| Formula | Space group | Case | Theory | Adsorption energy of NH3 on a metal or metalloid ion [eV] |
|---|---|---|---|---|
| ScCrO3 | R3c | (11-20) facet, on: cation | r2SCAN | -1.43 |